DFT results

According to DFT (r2SCAN), the (112) surface plane of tetragonal Cu2GaO4 (copper gallium oxide) (I41/amd, #141) has an E_surf of 1.1 J/m².